First-principles data

Within SevenNet-l3i5 (machine-learned potential), Mo2Co5Ir [Amm2] is found to have a wavenumber of the lowest-lying optical phonon at the Brillouin zone centre (negative if imaginary) of 66.26 cm-1.